[r2SCAN+rVV10] Ag₂HgSiSe₃S [Pmn2₁]: E_form = -0.3 eV/atom
[DFT-r2SCAN] Sr₃Ge₂N₂ [P2₁/m], (101)-oriented surface: vacuum work function = 2.6 eV
[AMSET, without screening, in r2SCAN with spin-orbit coupling] CaIn2P2 [P63/mmc], temperature: 600, carriers: electrons, doping: 19: μ_n at 600 K from AMSET = 68 cm²/(V s), AMSET thermopower at n = 10¹⁹ cm⁻³ and T = 600 K = -335 μV K⁻¹, AMSET-calculated power factor (PF) at 600 K, maximised over electron concentration = 32.7 μW/(cm K²)
[r2SCAN, from the elastic constants] BeSnP₂ [I4̄2d]: compressional wave speed in the polycrystal = 6.20 km/s, polycrystalline shear wave velocity v_s = 3.73 km/s, elastic Debye temperature = 451 K